First-principles data

Crystal, Symmetry, Functional, Volume per atom [Å³/atom]
SrAu2Te2, "P-3m1, #164", optPBE-vdW, 31